First-principles data

At the LC-ωPBE-D3(BJ)/SMD//B3LYP-D4 level, the aqueous cleavage of the Si-O bond of Si(OPO(OH)2)(OSiH3)2-OSiH3 (a cluster model of SiO2) by water (3 further explicit waters, in pure water, associative path) (remark: this method missed its lab check; the change with temperature is unreliable) shows a base-10 logarithm of the per-bond Eyring rate (s⁻¹) in neat water at 80 °C of 3.1 and a base-10 logarithm of the per-bond Eyring rate (s⁻¹) in neat water at 160 °C of 4.5.
At the ωB97M-V//ωB97X-D3(BJ) level, the capture of a free electron by vapor-phase GeCl₃(NH₂) with dissociation to GeCl₃⁻ + NH₂ (remark: not checked against measurements) shows a thermochemical threshold at 0 K of -0.34 eV.